First-principles data

crystal, symmetry, case, theory, remark, result
Al (fcc) STGB Σ13 [001] (320), -, -, r²SCAN, -, minimum Al–Al separation 2.54 Å
Pb2ZrTiO6, R3m, "Bi_Pb center, Wyckoff 3a site, 9-fold coordinated by O, mean neighbour distance 2.77 Å", r2SCAN with HSE06 band edges + a polaron self-interaction correction, "spin-orbit coupling matters here, and is left out; a lower state may be missing; the carriers may be the host's own; a charge may not be stable; the host's gap is unsure; this method missed its lab check", acceptor ionization energy (0/-1) 3.51 eV; (0/-1) charge transition level below the CBM 0.37 eV
gaseous n-C3F7I, -, name: heptafluoro-1-iodopropane, ωB97X-D3(BJ), -, Hirshfeld partial charge on each fluorine atom -0.06 e; algebraically smallest Hirshfeld charge of an individual carbon atom 0.08 e; highest Hirshfeld charge on any C atom 0.20 e; Hirshfeld partial charge on iodine 0.05 e
wet-chemical oxidation by aqueous HO2⁻ of the Si-H bond in SiF3-H, -, "stepwise oxidative pathway, 1 M etchant, 3 added explicit waters", ωB97M-V/C-PCM//B3LYP-D4, "this method missed its lab check; probably too high, as this functional overestimates saddles with a long O-O bond", "Gibbs energy at 25 °C of the 2nd TS (forming bond H–O, breaking bonds Si–H and O–O) minus that of the separated reactants 9.4 kJ/mol"
gas-phase dissociative electron attachment e⁻ + GeH3(NEtMe) → GeH3⁻ + NEtMe, -, -, ωB97M-V//ωB97X-D3(BJ), not checked against measurements, thermochemical threshold at 0 K 1.31 eV
"Mo (110), bare", -, "reaction MoO2Cl2 → MoO2Cl2* (between the inhibitors) at a full inhibitor layer of butylamine (bound by BuNH2 → C4H10N* + ½ H2; 5.9 per nm²), less one molecule per cell,, A = 1.54 nm² per cell", rev-vdW-DF2//r2SCAN+rVV10, "not checked against measurements; the inhibitors move aside, over an unknown barrier", ΔE_r for forming the adsorbed products from the non-interacting reactants -3.48 eV
cyclic surface species [C(CH2CH3)(SiI)CHCHCHCH] on the Si termination of CoSi2(111), -, -, r2SCAN+rVV10//rev-vdW-DF2, the same calculation in rev-vdW-DF2 missed its lab check, "formation energy with CH4(g), SiH4(g), HI(g) and H2(g) as reference species 5.62 eV"
antipolar Pbca-Hf0.5Zr0.5O2 with 6.25% of the host cations replaced by titanium, -, "coherent with the (001) plane of the polar phase at -3% biaxial strain, in its own most stable orientation, one SQS supercell (Hf15Zr15Ti2O64)", LDA, not checked against measurements, "min(a_pc, b_pc, c_pc) 4.827 Å; intermediate pseudocubic lattice parameter 5.030 Å; largest of the three pseudocubic cell lengths 5.218 Å"